First-principles data

According to GFN1-xTB (tight binding), cubic SiC7 [P-43m] (+1.6% biaxial strain in the (001) plane) has a softest optical mode frequency at q = 0 (negative if unstable) of 487.4 cm⁻¹.
At the PBEsol level, MnFePd6 [Fm-3m] shows a density of states within about 0.2 eV of the Fermi energy of 0.827 states/eV per atom and a maximum site-projected spin moment of 3.817 μB.